Q: What does MACE-MPA-0 (machine-learned potential) give for HfZr$_{2}$SiO$_{8}$ [Cmm2, no. 35]?
A: The heat of formation is -3.3 eV per atom.

Task: estimate the vdW-DF-C09 result for HfSn$_{2}$SiO$_{8}$ [C2/m, no. 12] (remark: doubtful: it includes the strain energy of another functional's geometry).
Answer: heat of formation -2.4 eV per atom

Task: estimate the r2SCAN meta-GGA result for Pb2InNbO6 [Amm2].
Answer: heat of formation -2.0 eV per atom

Q: What does DFT (PBEsol) give for Ti$_{3}$SiO$_{8}$ [C2, no. 5]?
A: The heat of formation is -3.0 eV per atom.

Task: estimate the revPBE result for Na$_{3}$Li$_{3}$P$_{2}$ [P3m1, no. 156] (remark: doubtful: it includes the strain energy of another functional's geometry).
Answer: heat of formation -0.4 eV per atom

Q: What does DFT (PBEsol) give for CoCuSi$_{2}$ [Pmn2$_{1}$, no. 31] (remark: doubtful: it includes the strain energy of another functional's geometry)?
A: The heat of formation is -0.3 eV per atom.

Task: estimate the DFT-LDA result for Ta3NbO10 [Pm].
Answer: heat of formation -3.2 eV per atom

Task: estimate the SevenNet-l3i5 (machine-learned potential) result for Li2AuCl3 [P-3m1].
Answer: heat of formation -1.1 eV per atom

Task: estimate the SevenNet-0 (machine-learned potential) result for NbRu2Mn [Fm-3m].
Answer: heat of formation -0.2 eV per atom

Q: What does DFT (PBE) give for Na$_{4}$AgCl$_{5}$ [Immm, no. 71]?
A: The heat of formation is -1.6 eV per atom.

Task: estimate the DFT (PBEsol) result for lithium orthoantimonate (Li$_{3}$SbO$_{4}$) [I4/mmm, no. 139].
Answer: heat of formation -1.8 eV per atom

Q: What does DFT (PBE) give for YAl2N3 [Immm]?
A: The heat of formation is -1.3 eV per atom.